{"formula": "interstitial Cl in amorphous In-Ga-Zn oxide (In:Ga:Zn = 1:3:2)", "case": "mean over sites", "xc": "HISS + transition-state theory with r²SCAN prefactors", "remark": "a learned potential made the glass; not checked against measurements; a lower hop is often missed; one hop doesn't show how mobile it is", "decimal logarithm of the per-second rate for Cl hopping to another site over the lowest barrier, charge -1, at 100 °C": -5.9, "decimal logarithm of the per-second rate for Cl hopping to another site over the lowest barrier, charge -1, at 250 °C": -0.5, "decimal logarithm of the per-second rate for Cl hopping to another site over the lowest barrier, charge -1, at 400 °C": 2.5}
{"formula": "interstitial O in amorphous In-Ga-Zn oxide (In:Ga:Zn = 1:4:1)", "case": "mean over sites", "xc": "HSE06 + transition-state theory with r²SCAN prefactors", "remark": "a learned potential made the glass; not checked against measurements; it may sooner change its charge at some sites; a lower hop is often missed; leaves out hops that are too fast for the theory, which lowers the mean", "log10(rate/s⁻¹) of the lowest-barrier onward hop of the spare oxide ion, q = -2, T = 100 °C": 0.5, "log10(rate/s⁻¹) of the lowest-barrier onward hop of the spare oxide ion, q = -2, T = 250 °C": 4.0, "log10(rate/s⁻¹) of the lowest-barrier onward hop of the spare oxide ion, q = -2, T = 400 °C": 6.0}
{"formula": "low-density a-InGaZnO4 (5.53 g/cm³) with interstitial H", "case": "mean value over the sites", "xc": "HISS + transition-state theory with r²SCAN prefactors", "remark": "a learned potential made the glass; not checked against measurements", "log10 of the proton hop rate (s⁻¹) to another O, lowest-barrier hop, charge state +1, 100 °C": 3.7}